When K2LiVO4 (C2/m) is calculated with r2SCAN, the energy of formation is -2.4 eV/atom.
When beryllium phosphide (Be3P2) (P2_13, no. 198) is calculated with r²SCAN+rVV10, the net moment is 0.0 μB/atom.
When ZnGa6SiAs8 (F-43m, no. 216) is calculated with r2SCAN, the volume is 23 Å³/atom.
When Pb3Hf2S7 (Cmc2_1, no. 36) is calculated with r²SCAN+rVV10, the shear modulus is 20 GPa and the Young's modulus is 55 GPa.
When MgZnS2 (I-42d, no. 122) (temperature: 300, mass of: Zn, mass: 24.3) is calculated with Boltzmann equation in the hybrid HSE06, with Zn's mass set to 24.3, the share of the lattice thermal conductivity that is tunnelling between modes at 300 K by the Boltzmann equation in HSE06, with one element's mass changed is 1.50 %, the share of the heat-carrying phonons' scattering that is by four-phonon collisions at 300 K by the Boltzmann equation in HSE06, with one element's mass changed is 12.5 %, the free path beyond which half of the heat is carried at 300 K by the Boltzmann equation in HSE06, with one element's mass changed is 91.4 nm, the lattice thermal conductivity along a at 300 K by the Boltzmann equation in HSE06, with one element's mass changed is 31.43 W/(m K), the lattice thermal conductivity along b at 300 K by the Boltzmann equation in HSE06, with one element's mass changed is 31.43 W/(m K) and the lattice thermal conductivity along c at 300 K by the Boltzmann equation in HSE06, with one element's mass changed is 32.48 W/(m K).
When Ca9FeO10 (C2/m, no. 12) (element: Fe) is calculated with harmonic phonons (r²SCAN+U, with PBEsol+U's Born charges), the root-mean-square displacement of Fe along one axis at 0 K by r2SCAN+U is 0.0473 Å and the root-mean-square displacement of Fe along one axis at 298 K by r2SCAN+U is 0.089 Å.
We ran HSE06 on Co4Cr2O9 (P-3c1, no. 165) and found that its theoretical least direct gap is 3.43 eV.
When Er2Au2Sn (P4_2/mnm, no. 136) is calculated with r2SCAN, the energy of formation is -0.9 eV/atom.
When RaGeO3 (P63/mmc) is calculated with HSEsol, the net moment is 0.0 μB/atom.
When CuMg2AlTe4 (I-4, no. 82) is calculated with HSE06, the theoretical band gap is 2.6 eV.
We ran r2SCAN on Tl2WO3(TeO3) (P2_13, no. 198) and found that its theoretical band gap is 3.4 eV.
When Ag2BiNi2(AsO4)3 (I41/acd) (temperature: 300, mass of: As, mass: 50.9) is calculated with Boltzmann equation in r²SCAN+U, with As's mass set to 50.9 (remark: without scattering by spins), the lattice thermal conductivity along b at 300 K by the Boltzmann equation in r2SCAN+U, with one element's mass changed is 1.73 W/(m K) and the lattice thermal conductivity along c at 300 K by the Boltzmann equation in r2SCAN+U, with one element's mass changed is 1.70 W/(m K).